Calculated properties

## GaRu2Sb [Fm-3m, #225]
DFT (r2SCAN) results
volume: 15 Å³/atom

## Ca2Ga7Ni [P-4m2, #115]
DFT (r2SCAN) results
average interband contribution to Im(ε) in the 800–2500 nm range: 26

## Co4GaTi5 [P4/mmm, #123]
DFT (r2SCAN) results
reflectivity for light of wavelength 450 nm: 53 %
reflectivity for light of wavelength 550 nm: 50 %
reflectivity for light of wavelength 633 nm: 48 %
reflectivity for light of wavelength 650 nm: 49 %

## AsFe2S3 [Pm, #6]
DFT (r2SCAN) results
volume: 14 Å³/atom